Calculations on AuSi on amorphous Al2O3 with r2SCAN with HSE06 band edges (remark: a learned potential made the glass; doubtful) yield a ΦBp of 4.00 eV.
Calculations on the amorphous Al2O3–IrRh interface with r2SCAN with HSE06 band edges (remark: a learned potential made the glass; doubtful) yield a ΦBp of 3.47 eV.
Calculations on the amorphous Al2O3–Au3Pt interface with r2SCAN with HSE06 band edges (remark: a learned potential made the glass; doubtful) yield a ΦBp of 3.17 eV.
With r2SCAN with HSE06 band edges, we obtain for SbW on amorphous HfO2 (remark: a learned potential made the glass; doubtful) a ΦBp of 3.40 eV.
With r2SCAN with hybrid band edges, we obtain for amorphous AlLaO3/4H-SiC (remark: a learned potential made the glass) a valence band offset (barrier for holes from 4H-SiC into AlLaO3) of 2.22 eV.
Calculations on the amorphous Al2O3–LaSn interface with r2SCAN with HSE06 band edges (remark: a learned potential made the glass; doubtful) yield a ΦBp of 4.91 eV.
Calculations on the amorphous HfO2–Mg3Ir interface with r2SCAN with HSE06 band edges (remark: a learned potential made the glass; doubtful) yield a ΦBp of 4.56 eV.
With r2SCAN with hybrid band edges, we obtain for amorphous CaTiO3 on 4H-SiC (remark: a learned potential made the glass) a valence band offset (barrier for holes from 4H-SiC into CaTiO3) of 2.74 eV.
Calculations on the amorphous SiO2–AlTa interface with r2SCAN with HSE06 band edges (remark: a learned potential made the glass; doubtful) yield a ΦBp of 5.23 eV.
Calculations on the amorphous HfSiO4–Mg3Ca interface with r2SCAN with HSE06 band edges (remark: a learned potential made the glass; doubtful) yield a ΦBp of 5.16 eV.
With r2SCAN with hybrid band edges, we obtain for amorphous Hf2Ta2O9/GaN (remark: a learned potential made the glass) a valence band offset (barrier for holes from GaN into Hf2Ta2O9) of 1.34 eV.
With r2SCAN with hybrid band edges, we obtain for amorphous Al1O1.29N0.14 on GaN (remark: a learned potential made the glass) a valence band offset (barrier for holes from GaN into Al1O1.29N0.14) of 1.02 eV.